DFT results

Cr2AlC (space group R3m), (11-20) surface, 4.2 Å film; PBEsol; magnetization M 0.3 Bohr magnetons per atom
LaNiO3 (space group C2/c), (010) surface, 8.2 Å film; HSE06; magnetization M 0.2 Bohr magnetons per atom
Ta2Mn2O7 (space group C2/m), (0 1 0)-oriented surface, 8.9 Å film; MVS (remark: not the ground state); magnetization M 0.9 Bohr magnetons per atom
O′3-type Na3SbCo2O6; HSE06; magnetization M 0.5 Bohr magnetons per atom